Computed values

Compound; Space group; Case; Theory; Result
ZrPdSi2; Pmn21; +2% uniaxial strain along [001], other dimensions held; DFT-PBEsol; "mean distance to the closest neighbouring atom 2.563 Å; smallest first-neighbour distance of silicon 2.492 Å; longest Si–neighbour distance in the first coordination sphere 2.945 Å"
rhombohedral Fe₂CoPd; R3m, #160; lattice fixed to that of Fe₂CoNi; DFT-PBE; "near-Fermi-level density of states (DOS, window half-width ≈ 0.2 eV) 1.226 states/eV per atom; mean Fermi velocity ⟨vF⟩ 2.238 10⁵ m/s; largest single-site spin moment (m_max) 2.635 μB"
2H-SnS2; P-3m1; -; DFT (LDA); "G_Hill 26.64 GPa; Hill-averaged Young's modulus 66.61 GPa; elastic stiffness constant C11 133.6 GPa; elastic stiffness constant C12 36.90 GPa; elastic stiffness constant C13 23.71 GPa"
Mg3SeTe2; P3m1; -; DFT-PBE; static relative permittivity 8.0
hexagonal Au₈In₃Bi; P6̄m2, #187; -; MACE-MPA-0 (machine-learned potential); volume per atom 20.5 Å^3/atom
monoclinic B₂NP; Cm, #8; -1.2% strain applied along the [001] axis; DFT-HSE06; computed Eg 0.00 eV
Ti3SiO8; P2/m; -; DFT-HSE06; computed lowest direct band-gap energy E_dir 3.090 eV
In2Ga3AlAs6; Cm; -; DFT-PBEsol; "crystallographic density Dx 5.176 g/cm^3; mean distance to the closest neighbouring atom 2.478 Å; unit cell dimension a 21.34 Å; unit-cell edge length b 4.094 Å; c-axis lattice parameter 6.724 Å; conventional unit cell angle β 90.00 degrees"